Formula & Symmetry & Functional & Result \\
\hline
tetragonal Fe$_{5}$Co$_{4}$ & I4/mmm, No. 139 & r2SCAN & D$_{calc}$ 8.29 g cm⁻³; E$_{hull}$ (compound itself excluded from the hull) 6 meV/atom; atomisation energy per atom 4.89 eV atom⁻¹; DOS(E$_{F}$) 0.33 per eV per atom \\
tetragonal EuCu$_{2}$O$_{4}$ & I4$_{1}$/a, No. 88 & a learned potential, on slabs that it relaxed and DFT didn't & average surface energy of the equilibrium crystal shape from slabs relaxed with a machine-learned potential rather than DFT 1.447 J m-2; fractional contribution of the dominant facet family to the Wulff surface area, using MLFF-relaxed rather than DFT-relaxed slabs 53 %; flatness of the Wulff polyhedron based on surface slabs relaxed only with a machine-learned force field 1; equilibrium crystal shape (ECS) elongation from MLFF-relaxed slabs without DFT relaxation 1.17; Wulff shape sphericity (MLIP-relaxed slabs, no DFT relaxation) 0.93 \\